DFT results

self-trapped holes (a peroxide at charge +2) in amorphous In2O3, on atoms within a few Å of an O site at the top of the valence band, originally bonded to In at 2.06 Å, In at 2.15 Å, In at 2.17 Å, Fermi level at the conduction band minimum, against the perfect film by HSE06 (remark: a learned potential made the glass; not checked against measurements, and a related check on crystals missed; one site in one model) => energy required to form the defect in charge state +2 1.81 eV
aqueous reaction HOOCCOOH + Zn(OH)(OGa(OH)2(H2O))(H2O)2 → Ga(OH)2(OC(O)(C(O)(OH)))(H2O) + Zn(OH)2(H2O)2, undissociated molecules at 1 mol/L in pure water, no explicit solvent by ωB97M-V/SMD//B3LYP-D4 (remark: checked against only a few measurements) => Gibbs free energy change for the reaction at 25 °C 40.4 kJ/mol, Eel(products) − Eel(reactants) 58.7 kJ/mol
AlN(10-10), with one F on each top Al and one H on each top N, surface N atom (bonded to H and 3 Al; 1.6 Å below the surface's top heavy atom; one of 6 alike) by PBEsol ΔSCF on r2SCAN+rVV10 geometries (remark: its lab check passed, but had no case like this) => N 1s core-electron binding energy (CEBE) relative to vacuum after calibration to a single measured line 404.60 eV, N 1s CLS relative to the substrate component 1.10 eV
breaking of the Si–C bond in Si(OH)₃-CH₂SiH₃ (model cluster for SiC or SiCO) by aqueous HF, 3 further explicit waters, etchant at 1 mol/L, dissociative path by PBE0-D3(BJ)/SMD//B3LYP-D4 (remark: this method missed its lab check; in ωB97M-V/SMD it lies below a neighboring minimum, so is no barrier from that side) => ΔG‡(TS2) with respect to the separated reactants for Si–C scission with H transfer at 25 °C 146.9 kJ/mol
amorphous InGaZnO4 (cooled at 270 K/ps), Ga atom (neighbours O at 1.83, 1.86, 1.86 and 1.88 Å; nearest metal Zn at 3.03 Å), defect-free, quenched sample 2 by r2SCAN ΔSCF (remark: not checked against measurements; a learned potential made the glass) => ΔEB(Ga 2p) with respect to the pristine-film Ga average 0.20 eV
a-Si₃N₄ with an areal density of 4.3 per nm² for NH₂ and 4.3 per nm² for NH, reaction [CH2O3S]H* + RuO4 → [CH2O3S]ORuO2(OH)* at a full inhibitor layer of methanesulfonic acid (bound by MeSO3H + NH2* → CH3SO3* + NH3; 3.4 per nm²), less one molecule per cell,, 1.16 nm² cell, gas at 10 Pa by transition-state theory on optB88-vdW//r2SCAN+rVV10 (remark: not checked against measurements; an unconfirmed saddle; its edge-sharing tetrahedra may be unusually reactive; one patch of a glass that a learned potential made; the slab has a lower form; with estimated vibrations) => Arrhenius activation energy for reaction from the adsorbed state (250 °C) 1.29 eV, log k (base 10, k in s⁻¹) for the surface reaction from the adsorbed state at 250 °C -0.9, log10 kr (reverse reaction, kr in s⁻¹) at 250 °C -0.8, log10 of the fraction of impinging molecules that react at 250 °C -9.9
amorphous SiO₂ with a surface OH density of 4.1 nm⁻², band of the skeletal bend at N bonded to two C and Si (mixed with the skeletal bend at Si bonded to two C, N and O; one mode per cell) at the reacting site after the step O-H* + SiMe3(NMe2) → O-SiMe2(NMe2)* + CH4, 1.5 nm² cell by PBEsol (remark: such values missed their lab check in r2SCAN+rVV10; one small patch, and a learned potential made the glass; the product may have lower forms; less sure, as it couples to atoms that were held) => harmonic frequency 423 cm-1
am-HfO₂ with 6.7 F per nm² of surface, reaction Hf* + pyridine(g) → Hf(py)* (py = pyridine) at a top Hf atom (originally bonded to 5 F and 1 O), 1.19 nm² cell by HSE06-D3(BJ)//r2SCAN+rVV10 (remark: not checked against measurements; a state may be metastable; one patch of a glass that a learned potential made; the surface is metastable, as it has a lower form) => reaction energy of ligand uptake -1.28 eV
clean copper (111) surface, reaction Hf(NEtMe)4 → Hf(NEtMe)3* + NEtMe* (Hf(NEtMe)4 = tetrakis(ethylmethylamido)hafnium) at a full inhibitor layer of acetylacetone (enol) (bound by Hacac → C5H7O2* + ½ H2; 2.7 per nm²), 1.48 nm² cell by r2SCAN+rVV10 (remark: the inhibitors move aside, over an unknown barrier) => Bader net atomic charge of the reacting Cu at the saddle point 0.24 e, Bader net atomic charge of the reacting Hf at the saddle point 2.54 e, Bader net atomic charge of the reacting N at the saddle point -1.09 e
adlayer of Cp on Si/Ti-terminated C54-TiSi2(131) (axes a < b < c), 1.11 nm² cell by optB88-vdW//rev-vdW-DF2 (remark: not checked against measurements; a forced packing, past saturation) => E_f per adsorbate at 4.5 nm⁻² (average, referenced to CH₄(g) and H₂(g)) 5.29 eV, E_f per adsorbate at 5.4 nm⁻² (average, referenced to CH₄(g) and H₂(g)) 5.72 eV
an extra Ru atom in borophosphosilicate glass with three B and two P to 14 Si, charge 0, mean over cells by r2SCAN+rVV10 on r2SCAN geometries (remark: not checked against measurements; the glass is a bond-switching model) => ΔE‡ for 10 Å migration from the lowest-energy site 1.84 eV
Br_Si in CoSi₂(111) (Si termination, depth 1.5 Å) by rev-vdW-DF2 (remark: metastable, as the impurity lies over 1 eV lower away from the site) => Br height above the topmost atoms of the clean surface -1.36 angstrom, distance of Br from the ideal lattice position 0.10 angstrom, shortest d(Br–Co) 2.35 angstrom, shortest d(Br–Si) 2.79 angstrom, atoms-in-molecules (AIM) charge of bromine -0.32 e, largest shift in a host atom's position 0.24 angstrom
reaction AlH⁺(g) → Al⁺(g) + H(g) by ωB97M-V//ωB97X-D3(BJ) (remark: not checked against measurements) => ΔE of dissociation at 0 K 0.57 eV
Y/F co-substituted tetragonal Hf₀.₅Zr₀.₅O₂ of space group P42/nmc, with Y on 6.25% of cation sites and F on 3.12% of anion sites, stress-free, one quasi-random Hf15Zr15Y2O62F2 cell by r2SCAN+rVV10 (remark: this method missed its lab check) => direction-averaged clamped-strain static permittivity 47.7, minimum principal static dielectric constant (clamped, constant strain) 19.2, intermediate principal static dielectric constant (strain-clamped) 61.1, greatest principal value of the static relative permittivity tensor at zero strain change 62.8
wurtzite cadmium sulfide (space group P6₃mc, No. 186), arsenic incorporated on the cadmium sublattice by r2SCAN+rVV10 with HSE06 band edges => ZPL position for hole capture by a center of charge 0 1.87 eV, relaxation energy for hole capture in charge state 0 0.92 eV, average vibrational quantum for hole capture by a center of charge 0 18 meV, lower-bound estimate of the Huang–Rhys parameter S for hole trapping in charge state 0 51.2, classical energy barrier for hole capture by multiphonon emission at charge 0 0.25 eV, 300 K emission peak width (FWHM) for capture of a VBM hole by the 0 charge state 0.52 eV
IrCl(CO)₂ + NH₃ → IrH(NH₂)Cl(CO)₂ (gas phase, oxidative addition) by transition-state theory with Eckart tunneling on CCSD(T)//ωB97X-D3(BJ) (remark: the same calculation in ωB97M-V missed its lab check on rates; may be far slower at low pressure; the pair may be trapped as a complex; its basis overbinds saddles with such heavy atoms, so the barrier is probably too low) => log10 of the bimolecular rate constant in cm³/(molecule·s) at 100 °C (high-pressure limit) -15.9, log10 of the bimolecular rate constant in cm³/(molecule·s) at 200 °C (high-pressure limit) -15.5, log10 of the bimolecular rate constant in cm³/(molecule·s) at 300 °C (high-pressure limit) -15.2, log10 of the bimolecular rate constant in cm³/(molecule·s) at 400 °C (high-pressure limit) -14.9